DFT results

* IrNaTe2 in P63/mmc: PBEsol CBM effective mass 0.21 m0
* SnGe2Si3N8 in R-3m: PBEsol CBM effective mass 0.27 m0
* BrCl3Zn2 in Fmm2: r²SCAN+D3(BJ) CBM effective mass 0.36 m0
* AsClSe in C2/m: rVV10 CBM effective mass 0.30 m0
* HfO6SiSn2 in R3: rVV10 CBM effective mass 0.97 m0
* thallium niobate in R3m: WC CBM effective mass 1.01 m0
* Au2Cs4PSb in Amm2: LAK (remark: doubtful) CBM effective mass 0.51 m0
* FInO3Pb2 in P4/nmm: r2SCAN CBM effective mass 0.53 m0
* S2Se2Te3Y4 in C2: r²SCAN+D3(BJ)-ATM CBM effective mass 0.47 m0
* BeCd3Se4 in I-42m: vdW-DF3-opt2 CBM effective mass 0.09 m0
* HfLu2MgO6 in R-3: HSEsol CBM effective mass 0.46 m0
* F6GaIn2Na in Fm-3m: optB88-vdW CBM effective mass 0.50 m0
* Mg4TaNbN6 in C2: r2SCAN CBM effective mass 0.64 m0
* Al2CaMg2Se6 in P1: rSCAN CBM effective mass 0.32 m0
* AgAsCO in P21/m: MS0 CBM effective mass 0.59 m0
* AsBrSe in P3m1: PBEsol+D3+SOC CBM effective mass 0.53 m0
* AgAuBaO4Sr in P-1: r²SCAN+D4 CBM effective mass 0.44 m0
* As2FeO in Pmc21: r²SCAN+D3(BJ) CBM effective mass 0.52 m0
* AsBaCa2P in P4mm: r2SCAN CBM effective mass 0.36 m0
* BePb2Te5Zn2 in R3m: HSE06 CBM effective mass 0.53 m0
* AgF3Sn in P1: PBEsol CBM effective mass 0.41 m0
* AlNbO6Sn2 in Pmm2: r2SCAN (remark: doubtful) CBM effective mass 0.99 m0
* Bi2O7Sc2Sr in R32: MS-PBEl CBM effective mass 2.00 m0
* Bi2Li2O2SSe in P4mm: r2SCAN CBM effective mass 0.28 m0